Calculations on the perfect 60° dislocation in AlAs in F-43m (Burgers vector 1/2⟨110⟩, line along ⟨110⟩, glide plane (111), core structure: glide set, with a 5/7 ring and a single period, dipole array with cores 20 Å apart) with r²SCAN (remark: not checked against measurements) yield a shortest Al-As bond length at the As core of 2.38 Å, a longest Al–As bond length in the As dislocation core of 2.60 Å and a length of the As-As bond at the As dislocation core of 2.46 Å.